Within DFT-PBEsol, the (100) surface of PdNiSi2 (space group Pmn21) (10.2 Å film) is found to have a mean density of states in a window of roughly ±0.2 eV centred on EF of 0.381 states/eV per atom.